First-principles data

ordered Zn0.75Hg0.25Se (Fmm2), Amm2 configuration | PBEsol | me*: 0.05 mₑ
C6H14F2N2O10Sn2 (P-1), external pressure of 2 GPa | TASK (remark: doubtful) | me*: 3.20 mₑ
AsFCl2 (Cm), external pressure of 2 GPa | PBEsol+D3(BJ) | me*: 0.75 mₑ
ZrP2O6F2 (P-3m1) | LDA | me*: 0.98 mₑ
ZnAs2Te (R3m), (0001) in-plane biaxial strain of +0.5% | LDA | me*: 0.19 mₑ
Al3In2N5 (Immm) | PBEsol (remark: doubtful) | me*: 0.31 mₑ
ordered YTa0.75Nb0.25O4 (C2), keeping the Sc4Ta3NbO16 lattice | r²SCAN (remark: doubtful) | me*: 1.33 mₑ
S2As2O9 (P21/c), external pressure of 2 GPa | HSE12 (remark: doubtful: the result may have an error that comes from the set-up or the analysis) | me*: 1.56 mₑ
CsAuS2 (Cmcm) | r²SCAN | me*: 0.73 mₑ
SrCaSb4O8 (Cm) | r2SCAN+D3(BJ) (remark: doubtful) | me*: 0.92 mₑ
O3-NaCoO2 (R-3m) | WC | me*: 1.08 mₑ
ordered Cs2Rb2Zn0.5Hg0.5Bi2 (C2/m), external pressure of 0.5 GPa | r2SCAN+D3(BJ) | me*: 0.25 mₑ
rutile GeO2 (P42/mnm) | PBEsol | me*: 0.23 mₑ
Y3InS6 (Cmc21), -0.75% [100] uniaxial strain | PBEsol | me*: 0.80 mₑ
RbScTe2 (P63/mmc) | rev-vdW-DF2 | me*: 0.61 mₑ
CO2 (Pbcn), external pressure of 3 GPa | r2SCAN-L | me*: 0.77 mₑ
Sr2BiSbO4BrCl (Pm), at 8 GPa | TPSS | me*: 0.66 mₑ
SnO (Pmn21), +3.6% shear, axes [001] and [010] | rev-vdW-DF2 (remark: doubtful: the differences between the cells may be largely numerical noise or rounding) | me*: 0.34 mₑ
MgHg2Zn2Se5 (C2221) | PBEsol (remark: doubtful: the gap is so narrow that the bands may be inverted) | me*: 0.04 mₑ
LiIrS2 (P-3m1) | HISS | me*: 0.53 mₑ
Nb2SbO7F (Cmmm), (001) in-plane biaxial strain of -1.5% | r²SCAN (remark: doubtful) | me*: 0.37 mₑ
NaNbO3 (Pm-3m), at 8 GPa | r2SCAN+D3(BJ) (remark: doubtful) | me*: 0.41 mₑ
C2H6N10O2 (P-1), at 4.5 GPa | rVV10 (remark: doubtful: two programs disagree under rVV10) | me*: 2.82 mₑ
Na8SF6 (R-3), on the lattice of Ag8SF6 | r²SCAN | me*: 0.50 mₑ